First-principles data

0.5 ML O(3-fold hollow)/Mo(110)-(2×1), Al atom (in C4H10Al; bonded to 2 C, and to 2 O of the surface) of reacted AlEt3 (split into C4H10Al (on O) and C2H5 (on Mo)), coverage = 0.89/nm2 by r2SCAN ΔSCF on r2SCAN+rVV10 geometries (remark: not checked against measurements; other products may be lower) -> core-level Al 2p3/2 binding-energy shift (relative to Al bonded to 3 C in gaseous AlEt3, after adding the adsorbate-free surface's work function) -0.75 eV, initial-state part of the Al 2p3/2 shift (relative to Al bonded to 3 C in gaseous AlEt3, after adding the adsorbate-free surface's work function) 1.20 eV, final-state (screening) part of the Al 2p3/2 shift (relative to Al bonded to 3 C in gaseous AlEt3, after adding the adsorbate-free surface's work function) -1.95 eV